Computed values

a single In dopant replacing a host atom 4.0 Å under the Rh(110) surface was studied in rev-vdW-DF2, where its h_In above the clean-surface top atomic plane equals -3.86 Å, its off-center displacement of In equals 0.09 Å, its distance between In and the closest Rh atom equals 2.72 Å, its partial charge on In from Bader analysis equals 0.74 e and its greatest distance moved by a host atom equals 0.12 Å.